{"compound": "the reaction Rh(MeCp)* + O* → Rh* + cyclo[C(CH3)(O)CHCHCHCH]* on Rh(100)", "method": "harmonic transition-state theory on rev-vdW-DF2", "remark": "this method missed its lab check on barriers; the saddle is only one stage's, and another may be higher; DFT didn't follow the whole path", "log10 of the reverse rate coefficient in s⁻¹ per surface site at 300 °C, for unit coverages of the reacting species": 2.9}
{"compound": "surface reaction SiH2Cl2* → SiH2Cl* + Cl* over CoSi(100) (Co/Si termination) at an acac coverage of 2.6 per nm²", "system": "1.56 nm² cell, acac: acetylacetonate", "method": "harmonic transition-state theory on r2SCAN+rVV10//rev-vdW-DF2", "remark": "the same calculation in rev-vdW-DF2 missed its lab check on clean surfaces' barriers; the barrier may be too low, as DFT didn't follow the whole path; the slab's lower magnetic state isn't used", "log10 of the reverse rate coefficient in s⁻¹ per surface site at 300 °C, for unit coverages of the reacting species": 0.6, "base-10 logarithm of the reaction probability per incident gas molecule at 300 °C, if not blocked by the layer": -6.9}
{"compound": "SiH2Cl2* → SiH2Cl* + Cl* elementary reaction on Si-terminated NiSi2 ((111) facet) with an Cl precoverage of 8.7 per nm²", "system": "slab area 1.15 × 10⁻¹⁴ cm² per cell", "method": "harmonic transition-state theory on r2SCAN+rVV10//rev-vdW-DF2", "remark": "the same calculation in rev-vdW-DF2 missed its lab check on clean surfaces' barriers; the surface itself rearranges; the layer rearranges into a higher form than its reference, and a lower one may exist; the barrier may be too high, as the path starts above the reactants' lowest state", "log10 of the reverse rate coefficient in s⁻¹ per surface site at 300 °C, for unit coverages of the reacting species": -0.6}
{"compound": "the reaction Ti(C2H5)CpCl2* → TiCpCl2* + C2H5* on Al-terminated Al3Ti(110)", "method": "harmonic transition-state theory on RPBE//rev-vdW-DF2", "remark": "no saddle was found on the path", "log10 of the reverse rate coefficient in s⁻¹ per surface site at 300 °C, for unit coverages of the reacting species": 1.4}
{"compound": "reaction Al(MeCp)I* → Al(MeCp)* + I* on Al-terminated D023-ZrAl3(110)", "method": "harmonic transition-state theory on rev-vdW-DF2", "remark": "this method missed its lab check on barriers; no saddle was found on the path", "log10 of the reverse rate coefficient in s⁻¹ per surface site at 300 °C, for unit coverages of the reacting species": 11.8}
{"compound": "the reaction Ru(PhEt)(chd)* + O* → Ru(cyclo[CH2CHCHCHCHCH])(PhEt)* + OH* on Ru(10-11)", "system": "PhEt: ethylbenzene, chd: 1,3-cyclohexadiene", "method": "harmonic transition-state theory on rev-vdW-DF2", "remark": "this method missed its lab check on barriers; an adsorbate's ring lies on the surface, and has nearly left its metal; a lower path, on which other bonds change too, may exist", "log10 of the reverse rate coefficient in s⁻¹ per surface site at 300 °C, for unit coverages of the reacting species": -29.3}
{"compound": "the reaction Si2H6* → SiH3SiH2* + H* on Si-terminated NbSi2(10-12) precovered with 5.2 I per nm²", "system": "1.53 nm² cell", "method": "harmonic transition-state theory on r2SCAN+rVV10//rev-vdW-DF2", "remark": "the same calculation in rev-vdW-DF2 missed its lab check on clean surfaces' barriers; the layer rearranges into a higher form than its reference, and a lower one may exist; no saddle, as the path falls straight to the products", "log10 of the reverse rate coefficient in s⁻¹ per surface site at 300 °C, for unit coverages of the reacting species": 7.0}
{"compound": "Si2H6* → SiH3SiH2* + H* step on the Si-terminated RhSi(011) slab (MnP prototype, axes b < a < c)", "method": "harmonic transition-state theory on rev-vdW-DF2", "remark": "this method missed its lab check on barriers; an adsorbate has partly split; further bonds break past the saddle", "log10 of the reverse rate coefficient in s⁻¹ per surface site at 300 °C, for unit coverages of the reacting species": 4.2}
{"compound": "the reaction Al(CH3)3* → Al(CH3)2* + CH3* on Al/Ir-terminated IrAl(110) precovered with 2.9 PF3 per nm²", "system": "1.02 nm² cell", "method": "harmonic transition-state theory on r2SCAN+rVV10//rev-vdW-DF2", "remark": "the same calculation in rev-vdW-DF2 missed its lab check on clean surfaces' barriers; a bond is so stretched that an adsorbate may be little more than its pieces; no saddle, as the path falls straight to the products", "log10 of the reverse rate coefficient in s⁻¹ per surface site at 300 °C, for unit coverages of the reacting species": 6.6}
{"compound": "reaction Pt(CH2)(CH3)(cod)* → Pt(CH3)(cod)* + CH2* on Pt(111)", "system": "cod: 1,5-cyclooctadiene", "method": "harmonic transition-state theory on optB88-vdW//rev-vdW-DF2", "remark": "the same calculation in rev-vdW-DF2 missed its lab check on barriers", "log10 of the reverse rate coefficient in s⁻¹ per surface site at 300 °C, for unit coverages of the reacting species": 6.2}
{"compound": "dissociation of Al(CH3CH(CH2)CH3)3* into Al(CH3CH(CH2)CH3)2* and CH3CH(CH2)CH3* on Al-terminated NiAl(100)", "method": "harmonic transition-state theory on RPBE//rev-vdW-DF2", "log10 of the reverse rate coefficient in s⁻¹ per surface site at 300 °C, for unit coverages of the reacting species": 0.8, "log10 of the reactive uptake coefficient per gas-surface collision at T = 300 °C": -7.6}
{"compound": "Al(CH3)3* → Al(CH3)2* + CH3* on aluminum-terminated θ-CuAl2(001) with 2.2 preadsorbed dimethylaminopropoxide/nm²", "system": "1.83 nm² cell, dmap: 1-dimethylamino-2-propoxide", "method": "harmonic transition-state theory on rev-vdW-DF2", "remark": "this method missed its lab check on clean surfaces' barriers; the surface itself rearranges; the layer rearranges into a higher form than its reference, and a lower one may exist; getting through the layer probably has a higher barrier", "log10 of the reverse rate coefficient in s⁻¹ per surface site at 300 °C, for unit coverages of the reacting species": 7.4}
{"compound": "surface reaction CH3CH(ads) + O(ads) → CH3C(ads) + OH(ads) on Ir(100)", "method": "harmonic transition-state theory on r2SCAN+rVV10//rev-vdW-DF2", "remark": "the same calculation in rev-vdW-DF2 missed its lab check on barriers", "log10 of the reverse rate coefficient in s⁻¹ per surface site at 300 °C, for unit coverages of the reacting species": 1.3}
{"compound": "reaction Al(CH3CH(CH2)CH3)2(iPr-amd)* → Al(CH3CH(CH2)CH3)(iPr-amd)* + CH3CH(CH2)CH3* on Al-terminated Ni2Al3(10-11)", "system": "iPr-amd: N,N'-diisopropylacetamidinate", "method": "harmonic transition-state theory on RPBE//rev-vdW-DF2", "log10 of the reverse rate coefficient in s⁻¹ per surface site at 300 °C, for unit coverages of the reacting species": -6.5, "log10 of the reactive uptake coefficient per gas-surface collision at T = 300 °C": -24.3}
{"compound": "Al(CH3)3(a) → Al(CH3)2(a) + CH3(a) on Al-terminated RuAl(100) with 1.9 adsorbed PF3 per nm²", "system": "slab area 1.07 × 10⁻¹⁴ cm² per cell", "method": "harmonic transition-state theory on rev-vdW-DF2", "remark": "this method missed its lab check on clean surfaces' barriers", "log10 of the reverse rate coefficient in s⁻¹ per surface site at 300 °C, for unit coverages of the reacting species": 9.0, "base-10 logarithm of the reaction probability per incident gas molecule at 300 °C, if not blocked by the layer": 0.0}
{"compound": "bond scission in AlH(CH3)2* giving AlH(CH3)* and CH3* on the Al-terminated (110) facet of Al3Ta bearing 17.2 Al adatoms per nm²", "system": "slab area 1.4 × 10⁻¹⁴ cm² per cell", "method": "harmonic transition-state theory on r2SCAN+rVV10//rev-vdW-DF2", "remark": "the same calculation in rev-vdW-DF2 missed its lab check on clean surfaces' barriers; the surface itself rearranges; the barrier may be too high, as the path starts above the reactants' lowest state", "log10 of the reverse rate coefficient in s⁻¹ per surface site at 300 °C, for unit coverages of the reacting species": 11.8}
{"compound": "the reaction CHC* → C2* + H* on Al/Rh-terminated RhAl(110) precovered with 15.8 Al per nm²", "system": "1.01 nm² cell", "method": "harmonic transition-state theory on r2SCAN+rVV10//rev-vdW-DF2", "remark": "the same calculation in rev-vdW-DF2 missed its lab check on clean surfaces' barriers; the surface itself rearranges", "log10 of the reverse rate coefficient in s⁻¹ per surface site at 300 °C, for unit coverages of the reacting species": 7.7}
{"compound": "Si3H8* dissociation to SiH3SiH2SiH2* + H* on the (110) face of Si-terminated Mo3Si carrying 3.0 CO per nm²", "system": "slab area 1.35 × 10⁻¹⁴ cm² per cell", "method": "harmonic transition-state theory on r2SCAN+rVV10//rev-vdW-DF2", "remark": "the same calculation in rev-vdW-DF2 missed its lab check on clean surfaces' barriers", "log10 of the reverse rate coefficient in s⁻¹ per surface site at 300 °C, for unit coverages of the reacting species": 10.5, "base-10 logarithm of the reaction probability per incident gas molecule at 300 °C, if not blocked by the layer": 0.0}
{"compound": "reaction HI* → H* + I* on Ni-terminated δ-Ni2Si(100) (axes b < a < c) precovered with 6.7 I per nm²", "system": "slab area 1.05 × 10⁻¹⁴ cm² per cell", "method": "harmonic transition-state theory on RPBE//rev-vdW-DF2", "remark": "the barrier may be too high, as the path starts above the reactants' lowest state; the saddle is mainly another motion than the bond's breaking", "log10 of the reverse rate coefficient in s⁻¹ per surface site at 300 °C, for unit coverages of the reacting species": 6.3}
{"compound": "dissociation of adsorbed N2H4 into 2 adsorbed NH2 on Mo(321) with 2.7 preadsorbed CH2CHCH2 per nm²", "system": "slab area 1.11 × 10⁻¹⁴ cm² per cell", "method": "harmonic transition-state theory on optB88-vdW//rev-vdW-DF2", "remark": "the same calculation in rev-vdW-DF2 missed its lab check on clean surfaces' barriers", "log10 of the reverse rate coefficient in s⁻¹ per surface site at 300 °C, for unit coverages of the reacting species": -16.6}
{"compound": "Si2H6(ads) → SiH3SiH2(ads) + H(ads) on TaSi2(10-12) (Si termination, Si precoverage 11.8 nm⁻²)", "system": "slab area 1.53 × 10⁻¹⁴ cm² per cell", "method": "harmonic transition-state theory on RPBE//rev-vdW-DF2", "log10 of the reverse rate coefficient in s⁻¹ per surface site at 300 °C, for unit coverages of the reacting species": -4.4, "log10 of the reactive uptake coefficient per gas-surface collision at T = 300 °C": -11.8}
{"compound": "the reaction WF6* + AlH3* → WF5* + AlH3F* on W(110)", "method": "harmonic transition-state theory on r2SCAN+rVV10//rev-vdW-DF2", "remark": "the same calculation in rev-vdW-DF2 missed its lab check on barriers; the path may rise further; only an estimate, as no saddle converged", "log10 of the reverse rate coefficient in s⁻¹ per surface site at 300 °C, for unit coverages of the reacting species": -16.2}
{"compound": "cyclo[CH(SiI2)CHCHCHCH]* → Cp(ads) + SiI2* on the Si/Ti-terminated (0001) surface of Ti5Si3", "method": "harmonic transition-state theory on rev-vdW-DF2", "remark": "this method missed its lab check on barriers; the program warned about an electronic state", "log10 of the reverse rate coefficient in s⁻¹ per surface site at 300 °C, for unit coverages of the reacting species": -8.0}
{"compound": "the reaction SiH2I2* → SiH2I* + I* on Si-terminated PtSi(011) (axes b < a < c) precovered with 3.8 CH3 per nm²", "system": "1.58 nm² cell", "method": "harmonic transition-state theory on RPBE//rev-vdW-DF2", "log10 of the reverse rate coefficient in s⁻¹ per surface site at 300 °C, for unit coverages of the reacting species": -3.6, "base-10 logarithm of the reaction probability per incident gas molecule at 300 °C, if not blocked by the layer": -10.5}